aqueous cleavage of the Si-O bond of Si(OCH3)2(CH2OC(O)(CH2CH2CH3))-OCH3 by OH⁻, extra explicit waters: 3, etchant: 1 M, mechanism: associative by ωB97M-V/SMD//B3LYP-D4 (remark: this method missed its lab check) -> largest free energy barrier at 25 °C measured from the reactants or any preceding minimum 58.7 kJ/mol, per-bond log10 TST rate (rate in s⁻¹) for 1 M etchant at T = 25 °C 2.5, per-bond log_10(k_TST/L mol⁻¹ s⁻¹) at 25 °C in the dilute limit 2.5
initially unpassivated copper (100) surface with hydrogen adsorbed to an areal density of 23.7 atoms/nm², in-plane supercell area: 1.01 nm2 by r²SCAN+rVV10 (remark: a rebuilt layer, which a real surface needn't reach; from a provisional projection) -> initial-state average ICOHP of the back bonds to Cu left unbroken, for surface Cu that gains 3 added H neighbors -0.88 eV, average back-bond ICOHP to Cu after surface modification (unbroken bonds, surface Cu with 3 added H) -0.65 eV
HfZrO4 (Pc), vacancy of O next to interstitial H, polar orthorhombic phase, Hf and Zr in alternate (001) planes, charge -1, at a 4-fold site of O, C1 symmetry by r²SCAN -> bond length r(H–Hf) in the defect centre 1.981 Å, total magnetic moment (spin contribution) 0 μB
gas-phase DEA channel WO2(OH)2 + e⁻ → WO2(OH)⁻ + OH by CCSD(T)//ωB97X-D3(BJ) (remark: not checked against measurements) -> thermodynamic energy threshold E_thr at 0 K 2.87 eV